Computed values

CrRu3Co2 (Amm2) / SevenNet-l3i5 (machine-learned potential) / formation energy: 0.04 eV per atom